Q: What does r2SCAN meta-GGA give for the (11-21) surface of LiTa2B6 (space group P6/mmm)?
A: The E$_{vac}$ − E$_F$ is 4.7 eV.